We ran DFT-r2SCAN on tetragonal NaLaTa2O7 (P4_122) and found that its calculated density is 7.21 g cm⁻³, its formation energy ΔEcp relative to the most competing phases is 25 meV/atom and its atomization energy per atom is 6.92 eV per atom.

We ran DFT-PBEsol on triclinic KAlSi3O8 (P-1) and found that its net spin moment is 0.00 μB per atom.

We ran DFT-r2SCAN on hexagonal Ba2Au3Zn (P6/mmm) and found that its net spin moment is 0.00 μB per atom.

When tetragonal Na2Cu17 (P4/nmm) is calculated with r2SCAN+rVV10, the Wulff-shape surface energy Σγ_hkl A_hkl/ΣA_hkl is 0.63 J/m^2, the fraction of the Wulff shape covered by the predominant {hkl} family is 72 %, the flatness of the crystal's equilibrium form is 4.8, the elongation of the equilibrium crystal habit is 1, the Wulff shape sphericity Ψ is 0.62 and the formation energy ΔEf for a 5 nm crystallite is 0.146 eV per atom.

When rhombohedral Mg3B4 (R-3m) is calculated with DFT-r2SCAN, the calculated E_gap is 0.00 eV.

We ran DFT-r2SCAN on hexagonal Sr17O16(O2) (P-6m2) and found that its formation energy from the elements is -2.76 eV per atom.

We ran DFT-r2SCAN on tetragonal ScTaS (P4/nmm) and found that its net spin moment is 0.00 μB per atom.

We ran DFT-r2SCAN on a triclinic Sn7Nb12O44(010) slab (P-1) and found that its IE (semilocal DFT) is 8.21 eV and its electron affinity (semilocal DFT) is 5.10 eV.

When a monoclinic Sc3RhS6(001) slab (C2/c) (slab: large) is calculated with the study of adsorption in HSE06+D4 (starting from r2SCAN+D4's structures), the HSE06-D4 Ead of H is -0.06 eV.

We ran DFT-r2SCAN on triclinic La23Se32 (P1) and found that its calculated E_gap is 0.00 eV.

We ran DFT-r2SCAN on rhombohedral W2Ni15AlSb2 (R-3m) and found that its calculated density is 10.63 g cm⁻³, its formation energy ΔEcp relative to the most competing phases is 81 meV/atom, its atomization energy per atom is 4.81 eV per atom and its total density of states (TDOS) at EF is 0.63 per eV per atom.

We ran RPBE on a cubic Cu3As(100) slab (I-43d) and found that its ΔE_H (RPBE) is -0.17 eV, its RPBE-calculated adsorption energy E_ads for CH3 is 1.01 eV and its RPBE adsorption energy difference ΔE_H − ΔE_CH3 is -1.18 eV.